Simulation summary

r²SCAN run on glassy InGaZnO4, O atom (bonded to 1 Ga and 3 Zn; 3.22 Å from the defect) at an O vacancy holding two H (charge +2; as one H on metal and a hydroxyl; the missing O was bonded to 2 In, 1 Ga and 1 Zn; nearest metals In at 2.0 Å, Zn at 2.1 Å, Ga at 2.3 Å, In at 2.8 Å and Zn at 3.2 Å) (remark: such values missed their lab check; a learned potential made the glass) finished: ¹⁷O quadrupole coupling C_Q (eQV_zz/h) = 4.69 MHz, EFG asymmetry parameter η = 0.55